A neutral O monovacancy (site 2 of 2) in Ti₂VO₆ (P4₂/mnm) (supercell size: 36 atoms) was studied in DFT (PBEsol), where its total spin magnetic moment of the cell equals 6 Bohr magnetons and its highest spin magnetic moment among all atomic sites equals 1.098 Bohr magnetons.
A neutral N monovacancy (next to 6 Cr) in Hf₄Cr₂CN₅ (P3̄m1) (supercell size: 48 atoms) was studied in DFT (PBEsol) (remark: doubtful), where its total spin magnetic moment of the cell equals 16.12 Bohr magnetons.
Within DFT (PBEsol), a vanadium substitutional on Cu (site 2 of 2) in kesterite Cu₂ZnGeTe₄ (1-in-8 replacement) (remark: doubtful: the moment doesn't fit the electron count, so bands are partly filled on this k-mesh) is found to have a total spin magnetic moment of the cell of 2.508 Bohr magnetons and a highest spin magnetic moment among all atomic sites of 1.981 Bohr magnetons.
Sb substituting for Pb (site 3 of 3) in Pb4Hf3TiO12 (Pm) (1 in 8) was studied in DFT (PBEsol) (remark: doubtful: the moment doesn't fit the electron count, so bands are partly filled on this k-mesh), where its total spin magnetic moment of the cell equals 0.778 Bohr magnetons and its highest spin magnetic moment among all atomic sites equals 0.301 Bohr magnetons.
Within HISS, a neutral In-on-Co antisite in InCoF₆ (R3̄) (supercell size: 32 atoms) is found to have a total spin magnetic moment of the cell of 12 Bohr magnetons and a highest spin magnetic moment among all atomic sites of 3.391 Bohr magnetons.
Within r2SCAN meta-GGA, a neutral N monovacancy (site 4 of 6) in K₂CdN₁₂ (C2/m) (supercell size: 45 atoms) is found to have a total spin magnetic moment of the cell of 1 Bohr magnetons and a highest spin magnetic moment among all atomic sites of 0.167 Bohr magnetons.
Within r2SCAN meta-GGA, a neutral O monovacancy (site 3 of 8) in HfTi₂VO₈ (Cm) (supercell size: 36 atoms) is found to have a total spin magnetic moment of the cell of 5 Bohr magnetons and a highest spin magnetic moment among all atomic sites of 1.368 Bohr magnetons.
A F substitutional on O (site 1 of 3) in Sr₂CoReO₆ (P2₁/c) (1-in-24 replacement) was studied in r2SCAN meta-GGA (remark: not the ground state; doubtful), where its total spin magnetic moment of the cell equals 7 Bohr magnetons and its highest spin magnetic moment among all atomic sites equals 2.590 Bohr magnetons.
Within r2SCAN meta-GGA, Ce substituting for Sr in tetragonal SrTiO3 (I4/mcm) (1 in 8) (remark: doubtful) is found to have a total spin magnetic moment of the cell of 0.408 Bohr magnetons and a highest spin magnetic moment among all atomic sites of 0.902 Bohr magnetons.
A Br substitutional on O (site 1 of 3) in YCrO₄F (C2/m) (1-in-16 replacement) was studied in GAM, where its total spin magnetic moment of the cell equals 1.001 Bohr magnetons and its highest spin magnetic moment among all atomic sites equals 1.004 Bohr magnetons.
Within MS0, Mg substituting for Hf in SrHfO3 (Pnma) (1 in 8) is found to have a total spin magnetic moment of the cell of 2 Bohr magnetons and a highest spin magnetic moment among all atomic sites of 0.404 Bohr magnetons.
Within DFT (PBEsol), Ni substituting for Si in Zn2SiO4-V (Imma) (1 in 4) (remark: doubtful: the moment doesn't fit the electron count, so bands are partly filled on this k-mesh) is found to have a total spin magnetic moment of the cell of 3.541 Bohr magnetons and a highest spin magnetic moment among all atomic sites of 1.771 Bohr magnetons.